Calculated properties

When tellurium substituting for oxygen (Te_O) in monoclinic hafnium(IV) oxide (O site with 4 Hf ligands, mean bond length 2.20 Å, net spin moment 1 μB when the charge is +5 and 0 μB when it is +4, metastable geometry at charge +4) is calculated with r2SCAN (remark: it has rearranged away from the named sites; one charge is never the lowest (negative U); an unsure charge correction; the host also self-traps holes; such energies were too low in their lab check), the vertical photoionisation energy for hole release from charge state +5 is 1.39 eV.

We ran HSE06 on silicon substituting for zirconium (Si_Zr) in monoclinic zirconium(IV) oxide (spin-polarized, total moment 0 μB at charge state 0 and 1 μB at charge state -1, not the lowest-energy structure but a metastable one at charge state -1) (remark: such energies were too low in their lab check) and found that its vertical optical ionization energy, electron to the conduction band, initial charge state -1 is 1.01 eV.

When a titanium interstitial defect (Tiᵢ) in diamond cubic elemental silicon (overall spin moment 3 μB when the defect charge is +1, 2 μB when it is 0) is calculated with HSE06 (remark: this level is far from its measurements; such energies were too low in their lab check), the vertical optical ionization energy, electron to the conduction band, initial charge state 0 is 0.13 eV, the vertical PL energy, valence band hole captured by the defect at q = 0 is 1.01 eV and the vertical photoionisation energy for hole release from charge state +1 is 1.10 eV.

We ran r2SCAN on a gallium-site vacancy (V_Ga) in beta-gallium sesquioxide [C2/m] (4-fold O-coordinated Ga site, mean distance 1.84 Å, total magnetic moment 2 μB for q = +1 and 1 μB for q = 0) (remark: the same atoms are lower as another defect; one charge is never the lowest (negative U); the spin is unsure; the host also self-traps holes; such energies were too low in their lab check) and found that its vertical photoionisation energy for hole release from charge state +1 is 1.84 eV.

We ran DD-r2SCAN on an iridium interstitial defect (Irᵢ) in α-quartz silicon(IV) oxide (spin-polarized, total moment 0 μB at charge state -1 and 1 μB at charge state -2, not the lowest-energy structure but a metastable one at charge state -2) (remark: such values missed their lab check) and found that its vertical optical ionization energy, electron to the conduction band, initial charge state -2 is 2.67 eV and its vertical PL energy, valence band hole captured by the defect at q = -2 is 7.91 eV.

We ran r2SCAN on vanadium substituting for indium in bixbyite diindium trioxide (6-fold O-coordinated In site, mean distance 2.19 Å, total magnetic moment 0 μB for q = +2 and 1 μB for q = +1) (remark: such energies were too low in their lab check) and found that its vertical optical ionization energy, electron to the conduction band, initial charge state +1 is 1.22 eV.

We ran r2SCAN on interstitial C in wurtzite AlN [P63mc] (net spin 1 μB at charge -1 and 0 μB at charge -2, in a metastable form at charge -2) (remark: such energies were too low in their lab check) and found that its vertical optical ionization energy, electron to the conduction band, initial charge state -2 is 1.77 eV and its vertical PL energy, valence band hole captured by the defect at q = -2 is 3.14 eV.

We ran HSE06 on a vacancy of N in beta-Si3N4 [P63/m] (on the N site with 3 Si neighbours at a mean 1.74 Å, net spin 1 μB at charge -2 and 0 μB at charge -3) (remark: such energies were too low in their lab check) and found that its vertical optical ionization energy, electron to the conduction band, initial charge state -3 is 1.42 eV and its vertical PL energy, valence band hole captured by the defect at q = -3 is 4.34 eV.